Simulation summary

At the r2SCAN meta-GGA level, SiC (space group No. 186) (4H, (11-22)[-1-123] shear, all other stress components relaxed) shows a true shear stress τ at γ = 21% of 30.0 GPa, a true shear stress τ at γ = 24.5% of 32.6 GPa, a true shear stress τ at γ = 28% of 34.5 GPa, a true shear stress τ at γ = 31.5% of 35.5 GPa, a true shear stress τ at γ = 33.2% of 35.5 GPa and a true shear stress τ at γ = 34.1% of 35.5 GPa.
According to RPBE, Ni (space group No. 225) (under (111)[11-2] shear, all other stress components relaxed) has a true shear stress τ at γ = 1.4% of 0.93 GPa, a true shear stress τ at γ = 3.5% of 2.16 GPa, a true shear stress τ at γ = 7% of 3.73 GPa, a true shear stress τ at γ = 10.5% of 4.66 GPa, a true shear stress τ at γ = 12.2% of 4.88 GPa and a true shear stress τ at γ = 14% of 4.95 GPa.
At the r2SCAN meta-GGA level, LiTaO3 (space group R3c) (LiNbO3-type structure, in shear on (0001) along [-1100], other stresses relaxed) (remark: past the first instability in r2SCAN) shows a true shear stress τ at γ = 17.5% of 13.7 GPa, a true shear stress τ at γ = 18.4% of 13.9 GPa, a true shear stress τ at γ = 19.2% of 13.9 GPa, a true shear stress τ at γ = 21% of 13.7 GPa and a true shear stress τ at γ = 24.5% of 12.9 GPa.
At the r2SCAN meta-GGA level, InP (space group F-43m) (in shear on (111) along [11-2], other stresses relaxed) shows a true shear stress τ at γ = 1.4% of 0.37 GPa, a true shear stress τ at γ = 3.5% of 0.89 GPa, a true shear stress τ at γ = 7% of 1.66 GPa, a true shear stress τ at γ = 10.5% of 2.33 GPa, a true shear stress τ at γ = 14% of 2.89 GPa and a true shear stress τ at γ = 17.5% of 3.36 GPa.
At the GGA-PBEsol level, Al (space group Fm-3m) (under a constant hydrostatic pressure of 8 GPa, in shear on (111) along [11-2], other stresses relaxed, stress and strain counted from the hydrostatic state) shows a true shear stress τ at γ = 1.4% of 0.62 GPa, a true shear stress τ at γ = 3.5% of 1.50 GPa, a true shear stress τ at γ = 7% of 2.84 GPa, a true shear stress τ at γ = 10.5% of 3.70 GPa and a true shear stress τ at γ = 14% of 4.23 GPa.
At the RPBE level, Cu (space group No. 225) (under (001)[110] shear, all other stress components relaxed) (remark: past the first instability in r2SCAN) shows a true shear stress τ at γ = 17.5% of 7.90 GPa, a true shear stress τ at γ = 21% of 8.16 GPa, a true shear stress τ at γ = 22.8% of 8.21 GPa, a true shear stress τ at γ = 24.5% of 8.17 GPa and a true shear stress τ at γ = 28% of 7.89 GPa.
At the RPBE level, an ordered alloy formed by replacing 1 out of every 16 Si atoms with Zn in Si (space group No. 227) (cell formula Si15Zn, SG F-43m, charge 0, shear plane (111), shear direction [11-2], other σij = 0) shows a true shear stress τ at γ = 1.4% of 0.44 GPa, a true shear stress τ at γ = 3.5% of 1.08 GPa, a true shear stress τ at γ = 7% of 2.19 GPa, a true shear stress τ at γ = 10.5% of 3.31 GPa, a true shear stress τ at γ = 14% of 4.39 GPa and a true shear stress τ at γ = 17.5% of 5.27 GPa.
According to RPBE, NiSi (space group Pnma) (MnP-type structure, axes b < a < c, in shear on (101) along [010], other stresses relaxed) (remark: not well converged with the k-mesh, so an early peak may not be real) has a true shear stress τ at γ = 11.4% of 9.95 GPa, a true shear stress τ at γ = 12.2% of 9.85 GPa, a true shear stress τ at γ = 13.1% of 9.70 GPa, a true shear stress τ at γ = 14% of 9.74 GPa, a true shear stress τ at γ = 15.8% of 10.0 GPa and a true shear stress τ at γ = 17.5% of 10.5 GPa.
According to GGA-PBEsol, Rh (space group No. 225) (under (001)[100] shear, all other stress components relaxed) has a true shear stress τ at γ = 15.8% of 20.8 GPa and a true shear stress τ at γ = 17.5% of 19.6 GPa.
According to GGA-PBEsol, ZrB2 (space group No. 191) (AlB2-type phase, under pure shear stress on (11-22) along [11-2-3]) (remark: past the first instability in r2SCAN) has a true shear stress τ at γ = 21% of 35.2 GPa, a true shear stress τ at γ = 24.5% of 39.7 GPa, a true shear stress τ at γ = 28% of 43.3 GPa, a true shear stress τ at γ = 31.5% of 46.0 GPa, a true shear stress τ at γ = 35% of 47.0 GPa and a true shear stress τ at γ = 36.8% of 46.6 GPa.
At the r2SCAN meta-GGA level, TaN (space group Fm-3m) (in shear on (111) along [11-2], other stresses relaxed) (remark: in r2SCAN the structure is unstable, or nearly so, even before it's strained) shows a true shear stress τ at γ = 1.4% of 1.45 GPa, a true shear stress τ at γ = 3.5% of 3.75 GPa, a true shear stress τ at γ = 7% of 6.80 GPa, a true shear stress τ at γ = 8.8% of 8.10 GPa, a true shear stress τ at γ = 9.6% of 7.97 GPa and a true shear stress τ at γ = 10.5% of 7.10 GPa.
According to r2SCAN meta-GGA, Nb (space group No. 229) (under (112)[-1-11] shear, all other stress components relaxed) has a true shear stress τ at γ = 1.4% of 0.23 GPa.
According to RPBE, RuAl (space group No. 221) ((110)[001] shear superimposed on a constant hydrostatic tensile stress of 2 GPa, other stress components relaxed, stress and strain relative to the hydrostatic state) (remark: past the first instability in r2SCAN) has a true shear stress τ at γ = 21% of 15.5 GPa, a true shear stress τ at γ = 24.5% of 15.3 GPa and a true shear stress τ at γ = 28% of 14.8 GPa.
At the GGA-PBEsol level, Fe (space group No. 229) (under (001)[100] shear, all other stress components relaxed) (remark: functionals differ widely for this metal) shows a true shear stress τ at γ = 18.4% of 18.9 GPa, a true shear stress τ at γ = 18.8% of 18.9 GPa and a true shear stress τ at γ = 19.2% of 18.1 GPa.
According to GGA-PBEsol, Mo (space group No. 229) ((112)[-1-11] shear at a constant hydrostatic pressure of 4 GPa, other stress components relaxed, stress and strain relative to the hydrostatic state) has a true shear stress τ at γ = 1.4% of 2.07 GPa, a true shear stress τ at γ = 3.5% of 5.05 GPa, a true shear stress τ at γ = 7% of 9.53 GPa, a true shear stress τ at γ = 10.5% of 13.4 GPa, a true shear stress τ at γ = 14% of 15.9 GPa and a true shear stress τ at γ = 17.5% of 17.0 GPa.
According to r2SCAN meta-GGA, ZnO (space group No. 186) (wurtzite, (10-11)[-12-10] shear, all other stress components relaxed) has a true shear stress τ at γ = 31.5% of 5.59 GPa.